First-principles data

r²SCAN gives Ru on Zr's site in monoclinic ZrO2 [P21/c] (charge -2, atom: Zr with 7 O at 1.97 to 2.29 Å, 3.9 Å from the defect) a Bader charge of Zr (ground state) of 2.61 e and a change in the Bader charge of Zr (from the perfect crystal) of -0.05 e.

r²SCAN predicts that C on O's site next to F on O's site in HfZrO4 [Pc] (polar orthorhombic phase, Hf and Zr in alternate (001) planes, charge -3, on the O site with 2 Hf at 2.12 to 2.24 Å and 2 Zr at 2.15 to 2.26 Å and the O site with 2 Hf at 2.04 to 2.13 Å and 1 Zr at 2.17 Å) has a Bader charge of Zr (one atom 3.0 Å from the defect's centre) of 2.66 e, a Bader charge of Hf (one atom 3.0 Å from the defect's centre) of 2.67 e, a Bader charge of O (one atom 3.3 Å from the defect's centre) of -1.35 e, a Bader charge of O (one atom 3.4 Å from the defect's centre) of -1.33 e, a Bader charge of Zr (one atom 3.7 Å from the defect's centre) of 2.47 e and a Bader charge of O (one atom 3.8 Å from the defect's centre) of -1.32 e.